DFT results

| formula | space group | system | functional | d(Si–N) of the most stretched bond at shear strain γ = 0% [Å] | d(Si–N) of the most stretched bond at shear strain γ = 1.4% [Å] | d(Si–N) of the most stretched bond at shear strain γ = 3.5% [Å] | d(Si–N) of the most stretched bond at shear strain γ = 7% [Å] | d(Si–N) of the most stretched bond at shear strain γ = 10.5% [Å] | d(Si–N) of the most stretched bond at shear strain γ = 14% [Å] |
|---|---|---|---|---|---|---|---|---|---|
| Si2N2O | Cmc21 | sinoite structure, axes c < b < a, in shear on (001) along [010], other stresses relaxed | r²SCAN | 1.723 | 1.727 | 1.733 | 1.744 | 1.755 | 1.767 |